First-principles data

1. BN (space group F-43m), (111) CTB, a rotation twin, under 2% tensile biaxial strain in the plane, repeated every 36 Å: TASK on r2SCAN geometries (remark: not checked against measurements; a shift away from the gap comes only from the repetition) calculated band gap reduction -0.063 eV, valence band maximum relative to that of the perfect crystal -0.006 eV, conduction band minimum relative to that of the pristine bulk 0.057 eV
2. SiC (space group F-43m), antiphase boundary on (110), after sliding sideways from the ideal structure, under 2% tensile biaxial strain in the plane, repeated every 29 Å: DFT-r2SCAN (remark: not checked against measurements; a shift away from the gap comes only from the repetition; not converged with the faults' spacing) calculated band gap reduction 0.753 eV, valence band maximum relative to that of the perfect crystal 0.774 eV, conduction band minimum relative to that of the pristine bulk 0.021 eV
3. GaN (space group F-43m), antiphase boundary with (110) as its boundary plane, after sliding sideways from the ideal structure, repeated every 30 Å: HSE06 on r2SCAN geometries (remark: not checked against measurements) calculated band gap reduction 0.943 eV, valence band maximum relative to that of the perfect crystal 0.922 eV, conduction band minimum relative to that of the pristine bulk -0.022 eV, calculated band gap of the perfect crystal 3.017 eV
4. InP (space group F-43m), ISF lying in the (111) plane, under 3% compressive strain along the plane's normal, counting the work against that constant stress, repeated every 46 Å: TASK on r2SCAN geometries (remark: not checked against measurements; a shift away from the gap comes only from the repetition) calculated band gap reduction -0.022 eV, valence band maximum relative to that of the perfect crystal -0.009 eV, conduction band minimum relative to that of the pristine bulk 0.014 eV
5. InAs (space group F-43m), (111) CTB, a rotation twin, under 3% compressive strain along the plane's normal, counting the work against that constant stress, repeated every 34 Å: DFT-r2SCAN (remark: not checked against measurements; a shift away from the gap comes only from the repetition) calculated band gap reduction 0.011 eV, valence band maximum relative to that of the perfect crystal 0.015 eV, conduction band minimum relative to that of the pristine bulk 0.004 eV
6. BAs (space group F-43m), (111) CTB, a rotation twin, under 3% compressive strain along the plane's normal, counting the work against that constant stress, repeated every 35 Å: DFT-r2SCAN (remark: not checked against measurements; a shift away from the gap comes only from the repetition) calculated band gap reduction -0.030 eV, valence band maximum relative to that of the perfect crystal -0.013 eV, conduction band minimum relative to that of the pristine bulk 0.017 eV